Calculated properties

[PBE] Ge5 Si5 Sn2 in P3m1, trigonal, neutral germanium-site vacancy (V_Ge) (site 5 of 5), supercell of 36 atoms: mean outward shift of the defect site's first shell of neighbours = -0.224 Å, largest shift of a host atom = 0.457 Å
[LDA] Al1 In1 N2 in P3m1, trigonal: calculated band gap = 0.33 eV; vs observed: Al0.5In0.5N (alloy, wurtzite, P63mc): optical gap 2.56 eV (film, sputtered on sapphire, degenerate n-type 10^20-10^21 cm-3, Burstein-Moss shifted)
[LDA] Cd3 S2 Se1 in P3m1, trigonal, substitutional manganese impurity at the cadmium site (Mn_Cd) (site 5 of 6), 1 of 18 replaced (remark: doubtful: it includes the strain energy of another functional's geometry): substitution energy = 0.43 eV
[PBEsol] Au1 P3 Zn1 in C2/m, monoclinic: lattice constant a = 5.969 Å, lattice constant b = 14.74 Å, lattice constant c = 4.612 Å, β of the conventional cell = 117.8 °
[rev-vdW-DF2] Hf1 Se2 Sn1 Te2 in Pm, monoclinic, neutral antisite tin on the tellurium sublattice (Sn_Te) (next to 2 Hf and 1 Sn), supercell of 24 atoms (remark: doubtful: the average over energy may be far from the value at the Fermi level itself, and can even change the other way): density of states within about 0.4 eV of the Fermi level = 0.229 states/eV per atom
[PBE] carborundum (SiC) in Cm, monoclinic, substitutional gallium impurity at the silicon site (Ga_Si) (site 5 of 5), 1 of 15 replaced: density of states within about 0.4 eV of the Fermi level = 0.071 states/eV per atom
[rigid-ion Morse (force field)] O6 Si2 Sn1 in C222, orthorhombic: volume = 16.8 Å³/atom
[WC] wurtzite magnesium telluride (10-10) surface, 8.0-Å-thick slab: ionization energy = 5.87 eV